First-principles data

Task: estimate the PBE result for Pd in Fm-3m.
Answer: B<sub>0</sub> 172 GPa
As measured, Pd (Fm-3m) has a bulk modulus of 182 GPa (293 K).

Q: What does PBE give for ordered Sn<sub>0.5</sub>Ge<sub>0.5</sub> in P6<sub>3</sub>mc?
A: The B<sub>0</sub> is 45 GPa.

Q: What does PET-OMat-S (machine-learned potential) give for VHfCN in R3m?
A: The B<sub>0</sub> is 248 GPa.

Task: estimate the vdW-DF-C09 result for MgAg<sub>2</sub>Sc in Fm-3m.
Answer: B<sub>0</sub> 87 GPa